HSE06@PBE gives a neutral Te vacancy in ordered In0.5Ga0.5Se0.5Te0.5 (R3m, rhombohedral) (28-atom supercell, +1% in-plane biaxial strain, (0001)-oriented in the ordered crystal's frame) a theoretical widest gap near the Fermi level of 0.579 eV and a theoretical gap between filled and empty levels of 0.579 eV.
optB88-vdW predicts that a (11-20) slab of ordered SnS0.5Te0.5 (R-3m, rhombohedral) (4.3 Å thick) has a theoretical smallest direct gap of 1.353 eV.
PBE predicts that a (101) slab of Fe2B (I4/mcm, tetragonal) (6.4 Å thick) has a density of states within about 0.2 eV of the Fermi level of 0.712 states/eV per atom, a spin polarisation near the Fermi level of -28.84 % and a largest spin moment on one atom of 2.735 μB.
HSE03 predicts that an isolated sheet of Ga2InTe3 has a theoretical band gap of 2.0 eV.